When the etch step (*O)3Si(OH) + H2O(g) + H2O(g) → (*O)2Si(OH)2 + *OH + H2O(g) (H2O breaking the Si-O back bond, with a second H2O as the proton's relay) on α-quartz SiO2(10-10) with 7.6 vicinal silanols per nm² (1.31 nm² cell) is calculated with rev-vdW-DF2//r²SCAN+rVV10 (remark: r2SCAN+rVV10 missed its lab check on barriers; a lower path may exist), the activation barrier relative to the adsorbed reactants is 2.40 eV, the barrier height relative to the separated reactants is 1.18 eV and the reverse activation barrier with respect to the adsorbed final state is 0.17 eV.

When the reaction O-H* + SiH(NMe2)3 → O-SiH(NMe2)2* + HNMe2 (first ligand exchange) on Ge(100)-(2×1) with one OH and one H per dimer, all OH on the same side of the dimer row (1.28 nm² cell) is calculated with ωB97M-V//r²SCAN+rVV10 (remark: r2SCAN+rVV10 missed its lab check on barriers), the activation barrier relative to the adsorbed state is 0.68 eV, the transition state energy with respect to the isolated reactants is -0.16 eV, the Eb,rev referenced to the adsorbed products is 1.07 eV and the Ea,overall incl. desorption (largest energy increase from any state to a later one) is 0.68 eV.

When the reaction N-H* + Al(iBu)3 → N-Al(iBu)2* + isobutane (first ligand exchange) on β-Si3N4(0001) (NH2: 6.0/nm², NH: 6.0/nm²) (1.50 nm² cell) is calculated with HSE06-D3(BJ)//r²SCAN+rVV10 (remark: r2SCAN+rVV10 missed its lab check on barriers), the energy barrier relative to the adsorbed reactants is 1.33 eV, the ETS relative to the separated reactants is -0.53 eV, the reverse activation barrier Ea,r with respect to the adsorbed products is 1.43 eV and the overall ΔE‡ including the desorption step (greatest rise from any state to any that follows it) is 1.33 eV.